| Compound | Space group | System | Functional | Remark | E_surf with the bulk solid and H₂ molecules as reference states [J/m2] |
|---|---|---|---|---|---|
| SnSi3 | Fmm2 | (010) surface, 14.5 Å film, hydrogen-capped | PBEsol | doubtful: it includes the strain energy of another functional's geometry | 0.311 |
| wurtzite SiC | - | (101̄0) face, 5.4 Å film, hydrogen-capped | PET-OMat-S (machine-learned potential) | - | -0.158 |